Calculated properties

With GGA-PBEsol, we obtain for Mo incorporated on the Ti sublattice (Mo_Ti) (next to 12 Co, 2 Ta and 2 Ti) in Co8 Ta1 Ti3 (P4̄m2) (on 1 of 6 sublattice sites) a length of lattice vector a of 4.650 Å, a lattice parameter c of 6.577 Å, an average nearest-neighbor distance at the 16-coordinate dopant site of 2.747 Å and a per-atom volume change ΔV/V0 of 0.043 %.
With r²SCAN, we obtain for Al1 As1 Ga2 Sb2 (P2) a length of lattice vector a of 5.995 Å, a cell length b of 6.003 Å and a lattice parameter c of 9.433 Å.
With HSE, we obtain for Ge4 P4 Ru1 (P1) a length of lattice vector a of 8.871 Å, a cell length b of 9.440 Å and a lattice parameter c of 9.789 Å.
With r²SCAN, we obtain for Ca2 Li1 N1 Se1 (C2/m) a length of lattice vector a of 6.799 Å, a cell length b of 6.799 Å, a lattice parameter c of 4.008 Å, a ρ_calc of 3.228 g/cm3, an average nearest-neighbour interatomic distance of 2.389 Å and an average bond length from Li to its 2 closest atoms of 2.004 Å.
With HSE, we obtain for Rb4 S1 Se1 (R3̄m) a length of lattice vector a of 5.604 Å and a lattice parameter c of 27.45 Å.
Calculations on Hg substituting for In (14-fold site) in Ca4MgIn3 (R-3m) (1 in 12) with r²SCAN yield a length of lattice vector a of 5.435 Å, a lattice parameter c of 26.80 Å, an average nearest-neighbor distance at the 14-coordinate dopant site of 3.547 Å and a per-atom volume change ΔV/V0 of -0.581 %.
Calculations on RbKMg2Bi2 (P4mm) with r²SCAN yield a length of lattice vector a of 4.942 Å and a lattice parameter c of 8.585 Å.
Calculations on Ca1 Cl1 S1 Tl1 (R3m) with r2SCAN+rVV10 yield a length of lattice vector a of 4.047 Å, a lattice parameter c of 23.29 Å, a ρ_calc of 4.704 g/cm3, an average nearest-neighbour interatomic distance of 2.839 Å and an average bond length from Cl to its 3 closest atoms of 2.801 Å.